[HSE12s] Sr2Mg5In3 intermetallic (#115), neutral antisite indium on the strontium sublattice, 30-atom supercell: density of states within about 0.4 eV of the Fermi level = 0.408 states/eV per atom